With r²SCAN, we obtain for tetragonal PbTiO3 (P4mm) (+1% biaxial strain in the (110) plane) an a-axis lattice constant of 3.853 Å, a length of lattice vector c of 4.531 Å, a ρ_calc of 7.483 g/cc, a mean distance to the closest neighbouring atom of 1.983 Å, a shortest bond length from Pb to its first coordination sphere of 2.475 Å and a longest Pb bond length in the first coordination shell of 2.849 Å. When unstrained PbTiO3 (P4mm) is measured, the density is 7.72 g/cm³ (ceramic). When unstrained PbTiO3 (tetragonal, P4mm) is measured, a = 3.904, c = 4.151 Å. With r²SCAN+rVV10, we obtain for Al2 In1 O6 Sc1 (P-3m1, no. 164) an electron effective mass of 0.46 m_0.